DFT results

H2O(ads) on PhEt/Ru(0001) (PhEt coverage 1.3 nm⁻²), 1.59 nm² cell, PhEt: ethylbenzene / rev-vdW-DF2 / shortest bond from adsorbate O to surface Ru: 2.37 Å / O-H bond length within the adsorbate: 0.99 Å